Calculated properties

demicheleite-(Cl) (BiSCl) in Pnma, gap: HSE06, wavelength: 900, thickness: 500; PBE with spin-orbit coupling, by independent particles and with the shift to HSE06's gap, at 900 nm; real part of the refractive index at 900 nm including spin-orbit effects (provided the direct gap exceeds the photon energy) 3.04; birefringence at 900 nm (if below the direct band gap, with SOC) 0.297